Calculated properties

- InAl<sub>2</sub>As<sub>3</sub> (I-42d): r2SCAN+rVV10 magnetization M 0.00 Bohr magnetons per atom
- V2GaC (P63/mmc): r²SCAN magnetization M 0.00 Bohr magnetons per atom
- NiPd<sub>2</sub>O<sub>3</sub> (Pm): r2SCAN+U magnetization M 0.02 Bohr magnetons per atom
- GdNbSiN4 (Pna21): r²SCAN (remark: the magnetic order is undecided) magnetization M 1.00 Bohr magnetons per atom
- Ti2VAl (P42/mmc): r²SCAN (remark: the magnetic order is undecided) magnetization M 0.09 Bohr magnetons per atom
- TaCo<sub>3</sub>CuAs<sub>4</sub> (Pm): r2SCAN+rVV10 (remark: the magnetic order is undecided) magnetization M 0.07 Bohr magnetons per atom
- FePd<sub>2</sub>Al<sub>3</sub> (P4/mmm): r²SCAN magnetization M 0.00 Bohr magnetons per atom
- Mg2P2O6·10H2O (P-1): r2SCAN+rVV10 magnetization M 0.00 Bohr magnetons per atom